Calculated properties

1. ordered Mg<sub>0.5</sub>Cd<sub>0.5</sub>Se (Cm): WC cell volume per atom 27.8 Å3/atom